Relaxed structures from a DFT study of an ordered alloy with Ti on 1 of 16 Mo sites in Mo (Im-3m); neutral Mo15Ti cell of symmetry Pm-3m, in tension along [100]

They can include metastable forms, forms that only their symmetry keeps from distorting, and reference structures, such as a clean host or a free molecule. Many lattices were held, and may come from another functional.

The crystal with its guest (Mo15Ti), relaxed in r2SCAN with the lattice free:
{"group": "Pm-3m", "cell": {"a": 6.302}, "sites": [["Mo", "1b", 0.5, 0.5, 0.5], ["Mo", "3c", 0, 0.5, 0.5], ["Mo", "3d", 0, 0, 0.5], ["Mo", "8g", 0.2507, 0.2507, 0.2507], ["Ti", "1a", 0, 0, 0]]}

The crystal with its guest (Mo15Ti), relaxed in r2SCAN with its tensile strain held at 1% and its other strains free:
{"group": "P4/mmm", "cell": {"a": 6.286, "c": 6.365}, "sites": [["Mo", "1b", 0, 0, 0.5], ["Mo", "1c", 0.5, 0.5, 0], ["Mo", "1d", 0.5, 0.5, 0.5], ["Mo", "2e", 0, 0.5, 0.5], ["Mo", "2f", 0, 0.5, 0], ["Mo", "8r", 0.2508, 0.2508, 0.2509], ["Ti", "1a", 0, 0, 0]]}

The crystal with its guest (Mo15Ti), relaxed in r2SCAN with its tensile strain held at 2.5% and its other strains free:
{"group": "P4/mmm", "cell": {"a": 6.262, "c": 6.46}, "sites": [["Mo", "1b", 0, 0, 0.5], ["Mo", "1c", 0.5, 0.5, 0], ["Mo", "1d", 0.5, 0.5, 0.5], ["Mo", "2e", 0, 0.5, 0.5], ["Mo", "2f", 0, 0.5, 0], ["Mo", "8r", 0.2508, 0.2508, 0.2511], ["Ti", "1a", 0, 0, 0]]}

The crystal with its guest (Mo15Ti), relaxed in r2SCAN with its tensile strain held at 5% and its other strains free:
{"group": "P4/mmm", "cell": {"a": 6.223, "c": 6.617}, "sites": [["Mo", "1b", 0, 0, 0.5], ["Mo", "1c", 0.5, 0.5, 0], ["Mo", "1d", 0.5, 0.5, 0.5], ["Mo", "2e", 0, 0.5, 0.5], ["Mo", "2f", 0, 0.5, 0], ["Mo", "8r", 0.2507, 0.2507, 0.2514], ["Ti", "1a", 0, 0, 0]]}

The crystal with its guest (Mo15Ti), relaxed in r2SCAN with its tensile strain held at 7.5% and its other strains free:
{"group": "P4/mmm", "cell": {"a": 6.187, "c": 6.775}, "sites": [["Mo", "1b", 0, 0, 0.5], ["Mo", "1c", 0.5, 0.5, 0], ["Mo", "1d", 0.5, 0.5, 0.5], ["Mo", "2e", 0, 0.5, 0.5], ["Mo", "2f", 0, 0.5, 0], ["Mo", "8r", 0.2507, 0.2507, 0.2517], ["Ti", "1a", 0, 0, 0]]}

The crystal with its guest (Mo15Ti), relaxed in r2SCAN with its tensile strain held at 10% and its other strains free:
{"group": "P4/mmm", "cell": {"a": 6.149, "c": 6.932}, "sites": [["Mo", "1b", 0, 0, 0.5], ["Mo", "1c", 0.5, 0.5, 0], ["Mo", "1d", 0.5, 0.5, 0.5], ["Mo", "2e", 0, 0.5, 0.5], ["Mo", "2f", 0, 0.5, 0], ["Mo", "8r", 0.2507, 0.2507, 0.2519], ["Ti", "1a", 0, 0, 0]]}

The crystal with its guest (Mo15Ti), relaxed in r2SCAN with its tensile strain held at 12.5% and its other strains free:
{"group": "P4/mmm", "cell": {"a": 6.101, "c": 7.09}, "sites": [["Mo", "1b", 0, 0, 0.5], ["Mo", "1c", 0.5, 0.5, 0], ["Mo", "1d", 0.5, 0.5, 0.5], ["Mo", "2e", 0, 0.5, 0.5], ["Mo", "2f", 0, 0.5, 0], ["Mo", "8r", 0.2505, 0.2505, 0.2522], ["Ti", "1a", 0, 0, 0]]}

The crystal with its guest (Mo15Ti), relaxed in r2SCAN with its tensile strain held at 17.5% and its other strains free:
{"group": "P4/mmm", "cell": {"a": 5.993, "c": 7.405}, "sites": [["Mo", "1b", 0, 0, 0.5], ["Mo", "1c", 0.5, 0.5, 0], ["Mo", "1d", 0.5, 0.5, 0.5], ["Mo", "2e", 0, 0.5, 0.5], ["Mo", "2f", 0, 0.5, 0], ["Mo", "8r", 0.2501, 0.2501, 0.2535], ["Ti", "1a", 0, 0, 0]]}

The crystal with its guest (Mo15Ti), relaxed in r2SCAN with its tensile strain held at 15% and its other strains free:
{"group": "P4/mmm", "cell": {"a": 6.05, "c": 7.247}, "sites": [["Mo", "1b", 0, 0, 0.5], ["Mo", "1c", 0.5, 0.5, 0], ["Mo", "1d", 0.5, 0.5, 0.5], ["Mo", "2e", 0, 0.5, 0.5], ["Mo", "2f", 0, 0.5, 0], ["Mo", "8r", 0.2503, 0.2503, 0.2533], ["Ti", "1a", 0, 0, 0]]}

The crystal with its guest (Mo15Ti), relaxed in PBEsol with the lattice free:
{"group": "Pm-3m", "cell": {"a": 6.259}, "sites": [["Mo", "1b", 0.5, 0.5, 0.5], ["Mo", "3c", 0, 0.5, 0.5], ["Mo", "3d", 0, 0, 0.5], ["Mo", "8g", 0.2504, 0.2504, 0.2504], ["Ti", "1a", 0, 0, 0]]}

The crystal with its guest (Mo15Ti), relaxed in PBEsol with its tensile strain held at 1% and its other strains free:
{"group": "P4/mmm", "cell": {"a": 6.242, "c": 6.321}, "sites": [["Mo", "1b", 0, 0, 0.5], ["Mo", "1c", 0.5, 0.5, 0], ["Mo", "1d", 0.5, 0.5, 0.5], ["Mo", "2e", 0, 0.5, 0.5], ["Mo", "2f", 0, 0.5, 0], ["Mo", "8r", 0.2504, 0.2504, 0.2505], ["Ti", "1a", 0, 0, 0]]}

The crystal with its guest (Mo15Ti), relaxed in PBEsol with its tensile strain held at 2.5% and its other strains free:
{"group": "P4/mmm", "cell": {"a": 6.218, "c": 6.415}, "sites": [["Mo", "1b", 0, 0, 0.5], ["Mo", "1c", 0.5, 0.5, 0], ["Mo", "1d", 0.5, 0.5, 0.5], ["Mo", "2e", 0, 0.5, 0.5], ["Mo", "2f", 0, 0.5, 0], ["Mo", "8r", 0.2505, 0.2505, 0.2507], ["Ti", "1a", 0, 0, 0]]}

The crystal with its guest (Mo15Ti), relaxed in PBEsol with its tensile strain held at 5% and its other strains free:
{"group": "P4/mmm", "cell": {"a": 6.18, "c": 6.572}, "sites": [["Mo", "1b", 0, 0, 0.5], ["Mo", "1c", 0.5, 0.5, 0], ["Mo", "1d", 0.5, 0.5, 0.5], ["Mo", "2e", 0, 0.5, 0.5], ["Mo", "2f", 0, 0.5, 0], ["Mo", "8r", 0.2505, 0.2505, 0.2509], ["Ti", "1a", 0, 0, 0]]}

The crystal with its guest (Mo15Ti), relaxed in PBEsol with its tensile strain held at 7.5% and its other strains free:
{"group": "P4/mmm", "cell": {"a": 6.142, "c": 6.728}, "sites": [["Mo", "1b", 0, 0, 0.5], ["Mo", "1c", 0.5, 0.5, 0], ["Mo", "1d", 0.5, 0.5, 0.5], ["Mo", "2e", 0, 0.5, 0.5], ["Mo", "2f", 0, 0.5, 0], ["Mo", "8r", 0.2505, 0.2505, 0.2513], ["Ti", "1a", 0, 0, 0]]}

The crystal with its guest (Mo15Ti), relaxed in PBEsol with its tensile strain held at 10% and its other strains free:
{"group": "P4/mmm", "cell": {"a": 6.1, "c": 6.885}, "sites": [["Mo", "1b", 0, 0, 0.5], ["Mo", "1c", 0.5, 0.5, 0], ["Mo", "1d", 0.5, 0.5, 0.5], ["Mo", "2e", 0, 0.5, 0.5], ["Mo", "2f", 0, 0.5, 0], ["Mo", "8r", 0.2504, 0.2504, 0.2515], ["Ti", "1a", 0, 0, 0]]}

The crystal with its guest (Mo15Ti), relaxed in PBEsol with its tensile strain held at 12.5% and its other strains free:
{"group": "P4/mmm", "cell": {"a": 6.053, "c": 7.041}, "sites": [["Mo", "1b", 0, 0, 0.5], ["Mo", "1c", 0.5, 0.5, 0], ["Mo", "1d", 0.5, 0.5, 0.5], ["Mo", "2e", 0, 0.5, 0.5], ["Mo", "2f", 0, 0.5, 0], ["Mo", "8r", 0.2503, 0.2503, 0.2516], ["Ti", "1a", 0, 0, 0]]}

The crystal with its guest (Mo15Ti), relaxed in PBEsol with its tensile strain held at 15% and its other strains free:
{"group": "P4/mmm", "cell": {"a": 5.999, "c": 7.197}, "sites": [["Mo", "1b", 0, 0, 0.5], ["Mo", "1c", 0.5, 0.5, 0], ["Mo", "1d", 0.5, 0.5, 0.5], ["Mo", "2e", 0, 0.5, 0.5], ["Mo", "2f", 0, 0.5, 0], ["Mo", "8r", 0.2501, 0.2501, 0.2518], ["Ti", "1a", 0, 0, 0]]}

The crystal with its guest (Mo15Ti), relaxed in PBEsol with its tensile strain held at 17.5% and its other strains free:
{"group": "P4/mmm", "cell": {"a": 5.932, "c": 7.354}, "sites": [["Mo", "1b", 0, 0, 0.5], ["Mo", "1c", 0.5, 0.5, 0], ["Mo", "1d", 0.5, 0.5, 0.5], ["Mo", "2e", 0, 0.5, 0.5], ["Mo", "2f", 0, 0.5, 0], ["Mo", "8r", 0.2504, 0.2504, 0.2523], ["Ti", "1a", 0, 0, 0]]}

The crystal with its guest (Mo15Ti), relaxed in PBEsol with its tensile strain held at 16.25% and its other strains free:
{"group": "P4/mmm", "cell": {"a": 5.967, "c": 7.276}, "sites": [["Mo", "1b", 0, 0, 0.5], ["Mo", "1c", 0.5, 0.5, 0], ["Mo", "1d", 0.5, 0.5, 0.5], ["Mo", "2e", 0, 0.5, 0.5], ["Mo", "2f", 0, 0.5, 0], ["Mo", "8r", 0.2502, 0.2502, 0.252], ["Ti", "1a", 0, 0, 0]]}

The crystal with its guest (Mo15Ti), relaxed in PBEsol with its tensile strain held at 13.78% and its other strains free:
{"group": "P4/mmm", "cell": {"a": 6.025, "c": 7.121}, "sites": [["Mo", "1b", 0, 0, 0.5], ["Mo", "1c", 0.5, 0.5, 0], ["Mo", "1d", 0.5, 0.5, 0.5], ["Mo", "2e", 0, 0.5, 0.5], ["Mo", "2f", 0, 0.5, 0], ["Mo", "8r", 0.2502, 0.2502, 0.252], ["Ti", "1a", 0, 0, 0]]}

The crystal with its guest (Mo15Ti), relaxed in RPBE with the lattice free:
{"group": "Pm-3m", "cell": {"a": 6.352}, "sites": [["Mo", "1b", 0.5, 0.5, 0.5], ["Mo", "3c", 0, 0.5, 0.5], ["Mo", "3d", 0, 0, 0.5], ["Mo", "8g", 0.2507, 0.2507, 0.2507], ["Ti", "1a", 0, 0, 0]]}

The crystal with its guest (Mo15Ti), relaxed in RPBE with its tensile strain held at 1% and its other strains free:
{"group": "P4/mmm", "cell": {"a": 6.335, "c": 6.415}, "sites": [["Mo", "1b", 0, 0, 0.5], ["Mo", "1c", 0.5, 0.5, 0], ["Mo", "1d", 0.5, 0.5, 0.5], ["Mo", "2e", 0, 0.5, 0.5], ["Mo", "2f", 0, 0.5, 0], ["Mo", "8r", 0.2507, 0.2507, 0.2508], ["Ti", "1a", 0, 0, 0]]}

The crystal with its guest (Mo15Ti), relaxed in RPBE with its tensile strain held at 2.5% and its other strains free:
{"group": "P4/mmm", "cell": {"a": 6.311, "c": 6.51}, "sites": [["Mo", "1b", 0, 0, 0.5], ["Mo", "1c", 0.5, 0.5, 0], ["Mo", "1d", 0.5, 0.5, 0.5], ["Mo", "2e", 0, 0.5, 0.5], ["Mo", "2f", 0, 0.5, 0], ["Mo", "8r", 0.2507, 0.2507, 0.251], ["Ti", "1a", 0, 0, 0]]}

The crystal with its guest (Mo15Ti), relaxed in RPBE with its tensile strain held at 5% and its other strains free:
{"group": "P4/mmm", "cell": {"a": 6.272, "c": 6.669}, "sites": [["Mo", "1b", 0, 0, 0.5], ["Mo", "1c", 0.5, 0.5, 0], ["Mo", "1d", 0.5, 0.5, 0.5], ["Mo", "2e", 0, 0.5, 0.5], ["Mo", "2f", 0, 0.5, 0], ["Mo", "8r", 0.2507, 0.2507, 0.2513], ["Ti", "1a", 0, 0, 0]]}

The crystal with its guest (Mo15Ti), relaxed in RPBE with its tensile strain held at 7.5% and its other strains free:
{"group": "P4/mmm", "cell": {"a": 6.234, "c": 6.828}, "sites": [["Mo", "1b", 0, 0, 0.5], ["Mo", "1c", 0.5, 0.5, 0], ["Mo", "1d", 0.5, 0.5, 0.5], ["Mo", "2e", 0, 0.5, 0.5], ["Mo", "2f", 0, 0.5, 0], ["Mo", "8r", 0.2507, 0.2507, 0.2516], ["Ti", "1a", 0, 0, 0]]}

The crystal with its guest (Mo15Ti), relaxed in RPBE with its tensile strain held at 10% and its other strains free:
{"group": "P4/mmm", "cell": {"a": 6.193, "c": 6.987}, "sites": [["Mo", "1b", 0, 0, 0.5], ["Mo", "1c", 0.5, 0.5, 0], ["Mo", "1d", 0.5, 0.5, 0.5], ["Mo", "2e", 0, 0.5, 0.5], ["Mo", "2f", 0, 0.5, 0], ["Mo", "8r", 0.2506, 0.2506, 0.2519], ["Ti", "1a", 0, 0, 0]]}

The crystal with its guest (Mo15Ti), relaxed in RPBE with its tensile strain held at 12.5% and its other strains free:
{"group": "P4/mmm", "cell": {"a": 6.146, "c": 7.145}, "sites": [["Mo", "1b", 0, 0, 0.5], ["Mo", "1c", 0.5, 0.5, 0], ["Mo", "1d", 0.5, 0.5, 0.5], ["Mo", "2e", 0, 0.5, 0.5], ["Mo", "2f", 0, 0.5, 0], ["Mo", "8r", 0.2504, 0.2504, 0.2522], ["Ti", "1a", 0, 0, 0]]}

The crystal with its guest (Mo15Ti), relaxed in RPBE with its tensile strain held at 15% and its other strains free:
{"group": "P4/mmm", "cell": {"a": 6.092, "c": 7.304}, "sites": [["Mo", "1b", 0, 0, 0.5], ["Mo", "1c", 0.5, 0.5, 0], ["Mo", "1d", 0.5, 0.5, 0.5], ["Mo", "2e", 0, 0.5, 0.5], ["Mo", "2f", 0, 0.5, 0], ["Mo", "8r", 0.2502, 0.2502, 0.2527], ["Ti", "1a", 0, 0, 0]]}

The crystal with its guest (Mo15Ti), relaxed in RPBE with its tensile strain held at 17.5% and its other strains free:
{"group": "P4/mmm", "cell": {"a": 6.03, "c": 7.463}, "sites": [["Mo", "1b", 0, 0, 0.5], ["Mo", "1c", 0.5, 0.5, 0], ["Mo", "1d", 0.5, 0.5, 0.5], ["Mo", "2e", 0, 0.5, 0.5], ["Mo", "2f", 0, 0.5, 0], ["Mo", "8r", 0.2502, 0.2502, 0.2536], ["Ti", "1a", 0, 0, 0]]}

The crystal with its guest (Mo15Ti), relaxed in RPBE with its tensile strain held at 16.25% and its other strains free:
{"group": "P4/mmm", "cell": {"a": 6.061, "c": 7.384}, "sites": [["Mo", "1b", 0, 0, 0.5], ["Mo", "1c", 0.5, 0.5, 0], ["Mo", "1d", 0.5, 0.5, 0.5], ["Mo", "2e", 0, 0.5, 0.5], ["Mo", "2f", 0, 0.5, 0], ["Mo", "8r", 0.2503, 0.2503, 0.2532], ["Ti", "1a", 0, 0, 0]]}

The crystal with its guest (Mo15Ti), relaxed in RPBE with its tensile strain held at 13.93% and its other strains free:
{"group": "P4/mmm", "cell": {"a": 6.115, "c": 7.236}, "sites": [["Mo", "1b", 0, 0, 0.5], ["Mo", "1c", 0.5, 0.5, 0], ["Mo", "1d", 0.5, 0.5, 0.5], ["Mo", "2e", 0, 0.5, 0.5], ["Mo", "2f", 0, 0.5, 0], ["Mo", "8r", 0.2504, 0.2504, 0.253], ["Ti", "1a", 0, 0, 0]]}
